First-principles data

We ran PBEsol on r2SCAN geometries on Ir migration by the interstitial mechanism in Nb (Im-3m) (remark: not checked against measurements) and found that its formation energy of the highest transition state for Ir migration, referenced to bulk Ir is 2.36 eV. When diffusion of interstitial Ir in zirconium diboride (ZrB2) (P6/mmm, No. 191) is calculated with r2SCAN meta-GGA (remark: not checked against measurements; may not be converged with the cell's size), the formation energy of the highest transition state for Ir migration, referenced to bulk Ir is 11.27 eV. When diffusion of interstitial Zn in hafnium diboride (HfB2) (P6/mmm, No. 191) is calculated with RPBE on r2SCAN geometries (remark: not checked against measurements; may not be converged with the cell's size; a lower path may be missing), the formation energy of the highest transition state for Zn migration, referenced to bulk Zn is 11.77 eV. We ran RPBE on r2SCAN geometries on diffusion of interstitial vanadium in tantalum nitride (TaN) (P-62m, No. 189) (remark: not checked against measurements; may not be converged with the cell's size) and found that its formation energy of the highest transition state for V migration, referenced to bulk V is 8.67 eV.